Calculated properties

## wurtzite Al₀.₆₇Sc₀.₃₃N(0001) film sandwiched between Ti-terminated TiN(111) electrodes under short-circuit conditions, 8 cation planes thick, ordered alloy with zigzag chains of the rarer cation, rock-salt TiN strained to fit the film, abrupt single-domain model, with 1 N added for each outermost cation at its top interface, polarized toward the top interface
RPBE on r2SCAN+rVV10 geometries results
remark: not checked against measurements; the electrode is strained by up to 5.6%
out-of-plane E-field in the film (negative if depolarizing): 7.3 MV/cm

## pristine W(110), reaction Mo(NMe2)4 → C8H23MoN4* + H* (by C-H scission; Mo(NMe2)4 = tetrakis(dimethylamido)molybdenum) at a full inhibitor layer of acetylacetone (enol) (bound by Hacac → C5H7O2* + ½ H2; 2.7 per nm²), 1.48 nm² surface unit cell
rev-vdW-DF2//r2SCAN+rVV10 results
remark: not checked against measurements
saddle-point energy relative to the isolated reactants: 1.17 eV
ΔE‡ (from the adsorbed state): 1.82 eV
shift of the transition-state energy by the inhibitor, inhibited less uninhibited surface, each at its best site: 4.99 eV

## N₂H₄ adsorbed on NH-precovered Mo(110) with 12.5 NH per nm², 1.12 nm² surface supercell
rev-vdW-DF2 results
net charge of the adsorbed species by Bader analysis: 0.02 e
work-function difference between the surface with and without the adsorbate: 0.06 eV
highest harmonic wavenumber of the adsorbate: 3359 cm⁻¹

## indium gallium zinc oxide (ZnInGaO₄) (R3m, No. 160), Li interstitial, ordered approximant, 1e20 defects/cc, each with charge +1, excl. free-carrier scattering, directional avg.
r2SCAN + T-matrix and Boltzmann transport results
remark: this method missed its lab check on dopants that give free carriers; the defect's scattering is probably a little low; the real, disordered material conducts heat much less well
k_L (T = 300 K, boundary scattering length 20 nm): 5.11 W m-1 K-1
k_L (T = 300 K, boundary scattering length 100 nm): 8.77 W m-1 K-1
k_L (T = 300 K, boundary scattering length 1000 nm): 15.0 W m-1 K-1